formula, symmetry, method, remark, magnetization M [Bohr magnetons per atom]
InCo7, Fm-3m, DFT-HSE06, doubtful: the cell isn't fully relaxed, 1.64